DFT results

## Na4UHf3S8 (R-3m)
DFT (r2SCAN) results
U 6d orbital occupancy per atom: 2.5
U 5f orbital occupancy per atom: 3.0
occupied U 5f band centre relative to EF: -1.03 eV
Hf 5d orbital occupancy per atom: 2.8
S 3p orbital occupancy per atom: 4.8
occupied S 3p band centre relative to EF: -4.70 eV